| crystal | case | functional | remark | result |
|---|---|---|---|---|
| the gas-phase dissociative ionization e⁻ + TiCl4(NH3) → TiCl4⁺ + NH3 + 2 e⁻ | - | ωB97M-V//ωB97X-D3(BJ) | not checked against measurements | thermochemical threshold energy at 0 K 11.98 eV |
| 4H-silicon carbide | Bi replacing C (Bi_{C}), on the 2b site with 4 Si neighbours at a mean 1.88 Å | DD-RSH-CAM | this charge state isn't settled | distance from the Bi atom to its nearest neighbour, Si (charge +2) 2.36 Å; displacement of the Bi atom from the lattice site (charge +2) 0.04 Å; distance from the Bi atom to its nearest neighbour, Si (charge 0) 2.36 Å; displacement of the Bi atom from the lattice site (charge 0) 0.03 Å |